crystal  case  method  remark  quadrupole coupling C_Q of ¹⁷O [MHz]
amorphous indium gallium zinc oxide with an atomic ratio of In:Ga:Zn = 1:4:1  O atom (bonded to 2 Ga and 1 Zn; 3.61 Å from the defect) at interstitial H (charge -1; as H on metal; nearest metals Ga at 1.6 Å, Ga at 2.1 Å, In at 3.1 Å, Ga at 3.3 Å and Ga at 3.4 Å)  HSE06 on r2SCAN geometries  such values missed their lab check; a learned potential made the glass; usually not the lowest form at this charge; includes a lasting rearrangement of the glass  5.82